First-principles data

Ti2N (titanium nitride) (space group P42/mnm, no. 136) (anti-rutile-type structure, in shear on (010) along [001], other stresses relaxed) was studied in DFT (r2SCAN), where its E_strain at shear strain γ = 18.4% equals 180.4 meV per atom, its E_strain at shear strain γ = 19.2% equals 196.2 meV per atom and its E_strain at shear strain γ = 21% equals 224.7 meV per atom.
InAs (space group F-43m) (in shear on (111) along [11-2], other stresses relaxed) was studied in DFT (r2SCAN), where its E_strain at shear strain γ = 42% equals 210.7 meV per atom.
Within DFT (r2SCAN), IrO2 (iridium oxide) (space group P42/mnm, no. 136) (rutile-type, tension parallel to [001] (other stress components fully relaxed)) (remark: run without spin, though a magnetic state lies lower at the highest stress; past the first instability in r2SCAN) is found to have a strain energy at 15% tensile strain of 350.5 meV per atom, a strain energy at 17.5% tensile strain of 451.4 meV per atom and a strain energy at 20% tensile strain of 549.9 meV per atom.
Ga2O3 (gallium oxide) (space group R-3c, no. 167) (corundum lattice, stretched along [2-1-10] with full lateral and shear relaxation) was studied in DFT (r2SCAN), where its strain energy at 1% tensile strain equals 0.9 meV per atom, its strain energy at 2.5% tensile strain equals 5.5 meV per atom, its strain energy at 5% tensile strain equals 21.5 meV per atom, its strain energy at 7.5% tensile strain equals 46.5 meV per atom and its strain energy at 10% tensile strain equals 78.7 meV per atom.
Within DFT (r2SCAN), ZrN (zirconium nitride) (space group Fm-3m, no. 225) (uniaxial strain εzz, z ⊥ (110), εxx = εyy = εxy = 0) (remark: past the first instability in r2SCAN) is found to have a strain energy at 18% tensile strain of 381.2 meV per atom, a strain energy at 21% tensile strain of 485.6 meV per atom, a strain energy at 24% tensile strain of 593.8 meV per atom, a strain energy at 27% tensile strain of 703.1 meV per atom, a strain energy at 30% tensile strain of 812.2 meV per atom and a strain energy at 33% tensile strain of 920.3 meV per atom.